Simulation summary

SrGaP [P4/nmm] (on the lattice of SrSnP) was studied in DFT-HSE06, where its computed band-gap energy equals 0.00 eV.
Within GFN1-xTB (tight binding), HfZrTaNb5S12 [No. 1] is found to have a computed band-gap energy of 0.60 eV.
Within DFT-r2SCAN, NiCuAl [Cmcm] (+2.4% biaxial strain in the (010) plane) is found to have a computed band-gap energy of 0.00 eV.
LaNbS4 [No. 15] was studied in GW (G0W0@HSE06), where its computed band-gap energy equals 1.34 eV.
Within DFT-HSE06, Nb3WAl2 [No. 123] is found to have a computed band-gap energy of 0.00 eV.
LiAuH2 [R-3m] (+3% uniaxial strain along [0001]) was studied in mBEEF, where its computed band-gap energy equals 0.66 eV.
Zn2Hg2SSeTe2 [No. 35] was studied in sX-LDA, where its computed band-gap energy equals 0.45 eV.
Within DFT-HSE06, Ac4Se3STe2 [No. 8] (ε = +1% along [010], all other strain components zero) is found to have a computed band-gap energy of 2.69 eV.
Within vdW-DF3-opt2, LiCuInAlTe4 [No. 82] (ε = +3% along [110], all other strain components zero) is found to have a computed band-gap energy of 1.01 eV.
Within DFT-HSE06, In3TeIS [No. 156] is found to have a computed band-gap energy of 0.00 eV.
Within OFR2, Au2InSnSb2 [No. 160] (remark: doubtful: it relaxed to a cell whose proportions differ from the given one's by over 8%) is found to have a computed band-gap energy of 0.00 eV.
Within DFT-HSE06, Rb2Na4Ag2S3O [No. 6] is found to have a computed band-gap energy of 2.96 eV.
Na2Mg2SbP [No. 129] (2/2 superlattice) was studied in CAM-B3LYP, where its computed band-gap energy equals 4.32 eV.
Hg5S3Te2 [No. 119] (same cell size and shape as Cd5S3Te2) was studied in DFT-HSE06, where its computed band-gap energy equals 0.00 eV.
Within DFT-HSE06, RbClF2 [No. 166] (same cell size and shape as CsClF2) is found to have a computed band-gap energy of 5.38 eV.
Within GW (G0W0@r2SCAN), TiAuGa [No. 216] (same cell size and shape as HfAuGa) is found to have a computed band-gap energy of 0.68 eV.
Within DFT (LDA), TiSnTe2Se2 [C2] is found to have a computed band-gap energy of 0.00 eV.
HfPtPdAu [No. 119] was studied in DFT-HSE06, where its computed band-gap energy equals 0.00 eV.
Within DFT-HSE06, In4GaBAs6 [No. 21] is found to have a computed band-gap energy of 0.43 eV.
Within DFT-HSE06, antifluorite Li2Te ((001) biaxial strain, ε = -1.5%) is found to have a computed band-gap energy of 3.09 eV.
Within DFT-r2SCAN, SrHfO3 [R-3] is found to have a computed band-gap energy of 5.21 eV. When SrHfO3 (cubic perovskite, Pm-3m) is measured, the band gap is 6.1 eV.
Within vdW-DF-C09, Ti3FeRh2 [No. 123] is found to have a computed band-gap energy of 0.00 eV.
GaScO3 [No. 161] was studied in evGW0@PBEsol, where its computed band-gap energy equals 5.91 eV.
Within SCAN0, Rb2I2BrCl [No. 8] (1/1 superlattice) is found to have a computed band-gap energy of 3.92 eV.
Hf3P4 [No. 220] was studied in DFT-HSE06, where its computed band-gap energy equals 0.00 eV.
AlBAs2 [No. 115] ((100) biaxial strain, ε = -2%) was studied in rMGGAC, where its computed band-gap energy equals 0.90 eV.
Within HISS, CuLu3Sb2Te2 [P-4m2] is found to have a computed band-gap energy of 2.05 eV.
Within DFT-HSE06, ZrPt2In [No. 47] is found to have a computed band-gap energy of 0.00 eV.
Ru4GeSi3 [No. 146] (P = 2 GPa) was studied in DFT-HSE06, where its computed band-gap energy equals 0.70 eV.
V2MoO8 [No. 35] (under uniaxial strain of -2.25% in the [010] direction) was studied in HSE12, where its computed band-gap energy equals 2.77 eV.
Ti3Nb2Zn [Cmmm] was studied in DFT-HSE06, where its computed band-gap energy equals 0.00 eV.
Within DFT-PBEsol, Ti2SnN [No. 194] is found to have a computed band-gap energy of 0.00 eV.